DFT results

We ran DFT (r2SCAN) on BaAgAu2Ga (I-4m2) and found that its gallium electric field gradient (Vzz) is -3.86 ×10²¹ V/m², its ηQ(Ga) is 0.00, its Ga quadrupolar coupling constant CQ (absolute value) is 16.0 MHz and its highest zero-field quadrupole resonance frequency of the Ga nuclei is 7.99 MHz.
We ran DFT (r2SCAN) on MnIr4Al5 (P4/mmm) and found that its manganese electric field gradient (Vzz) is 2.61 ×10²¹ V/m², its ηQ(Mn) is 0.00, its Mn quadrupolar coupling constant CQ (absolute value) is 20.8 MHz and its highest zero-field quadrupole resonance frequency of the Mn nuclei is 6.25 MHz.
We ran DFT (r2SCAN) on Fe2TiSn (P4/mmm) and found that its tin electric field gradient (Vzz) is 9.80 ×10²¹ V/m² and its ηQ(Sn) is 0.00.
When Mg2Ir3In (Cmmm) is calculated with DFT (r2SCAN), the magnesium electric field gradient (Vzz) is -0.21 ×10²¹ V/m², the ηQ(Mg) is 0.83, the Mg quadrupolar coupling constant CQ (absolute value) is 1.01 MHz, the highest zero-field quadrupole resonance frequency of the Mg nuclei is 0.273 MHz, the indium electric field gradient (Vzz) is -3.35 ×10²¹ V/m² and the ηQ(In) is 0.80.
We ran DFT (r2SCAN) on NbP (I41md) and found that its niobium electric field gradient (Vzz) is -1.88 ×10²¹ V/m², its ηQ(Nb) is 0.10, its Nb quadrupolar coupling constant CQ (absolute value) is 14.5 MHz, its highest zero-field quadrupole resonance frequency of the Nb nuclei is 2.42 MHz, its phosphorus electric field gradient (Vzz) is 1.17 ×10²¹ V/m² and its ηQ(P) is 0.35.
When Mg2SnO4 (Pbam) is calculated with DFT (r2SCAN), the magnesium electric field gradient (Vzz) is 1.31 ×10²¹ V/m², the ηQ(Mg) is 0.94, the Mg quadrupolar coupling constant CQ (absolute value) is 6.29 MHz, the highest zero-field quadrupole resonance frequency of the Mg nuclei is 1.68 MHz, the tin electric field gradient (Vzz) is 5.46 ×10²¹ V/m² and the ηQ(Sn) is 0.69.
We ran r2SCAN+U on LiPu4O12 (P-1) and found that its lithium electric field gradient (Vzz) is -0.36 ×10²¹ V/m², its ηQ(Li) is 0.62, its Li quadrupolar coupling constant CQ (absolute value) is 0.351 MHz and its highest zero-field quadrupole resonance frequency of the Li nuclei is 0.186 MHz.
We ran r2SCAN+U+rVV10 on Mg2CoBr6 (P-31m) and found that its magnesium electric field gradient (Vzz) is 0.143 ×10²¹ V/m², its ηQ(Mg) is 0.00, its Mg quadrupolar coupling constant CQ (absolute value) is 0.686 MHz, its highest zero-field quadrupole resonance frequency of the Mg nuclei is 0.206 MHz, its cobalt electric field gradient (Vzz) is 8.21 ×10²¹ V/m² and its ηQ(Co) is 0.00.